crystal  symmetry  case  method  N(E) within ~0.4 eV of E$_F$ [states/eV per atom]
NaAu$_2$  I4$_1$/amd  neutral missing Au atom, biaxially strained by -0.5% in the (001) plane, cell of 24 atoms  r2SCAN meta-GGA  0.257
tetragonal WSi2  I4/mmm  -  GGA-PBE  0.136